{"compound": "Li2AgSn2 (001) surface", "space_group": "I41/amd, #141", "system": "9.9 Å film", "method": "WC", "remark": "doubtful: it includes the strain energy of another functional's geometry", "surface energy [J/m2]": 1.11}
{"compound": "CdAl4 (10-11) surface", "space_group": "R-3m, #166", "system": "10.0 Å film", "method": "GGA-PBE", "surface energy [J/m2]": 0.69}
{"compound": "hcp elemental ruthenium (10-10) surface", "space_group": "P63/mmc, #194", "system": "14.0 Å film", "method": "GGA-PBEsol", "surface energy [J/m2]": 3.45}
{"compound": "CoNiSi2", "space_group": "Pmc21", "system": "(010) surface, 5.8 Å film", "method": "GGA-PBE", "surface energy [J/m2]": 2.95}
{"compound": "AuAg (10-10) surface", "space_group": "R-3m, #166", "system": "6.8 Å film", "method": "SevenNet-0 (machine-learned potential)", "surface energy [J/m2]": 0.81}
{"compound": "Ir2Pd", "space_group": "I4/mmm", "system": "(100) surface, 5.5 Å film", "method": "GGA-PBEsol", "remark": "doubtful: it includes the strain energy of another functional's geometry", "surface energy [J/m2]": 2.92}
{"compound": "Ga3P2As (11-20) surface", "space_group": "P3m1, #156", "system": "5.8 Å film", "method": "PET-OMat-S (machine-learned potential)", "surface energy [J/m2]": 0.69}
{"compound": "δ-titanium(III) nitride (001) surface", "system": "4.2 Å film", "method": "PET-OMat-S (machine-learned potential)", "surface energy [J/m2]": 1.21}
{"compound": "zirconium(III) nitride (10-10) surface", "space_group": "P63/mmc, #194", "system": "8.3 Å film", "method": "GGA-PBEsol", "remark": "doubtful: it includes the strain energy of another functional's geometry", "surface energy [J/m2]": 1.75}
{"compound": "Ga2AlP2As (11-20) surface", "space_group": "P3m1, #156", "system": "5.9 Å film", "method": "r²SCAN", "surface energy [J/m2]": 0.93}
{"compound": "IrPtSi2", "space_group": "Pmn21", "system": "(100) surface, 3.5 Å film", "method": "PET-OMat-S (machine-learned potential)", "surface energy [J/m2]": 1.35}
{"compound": "β-zinc diphosphide (001) surface", "space_group": "P21/c, #14", "system": "11.2 Å film", "method": "PET-MAD-S 1.6 (machine-learned potential)", "surface energy [J/m2]": 0.85}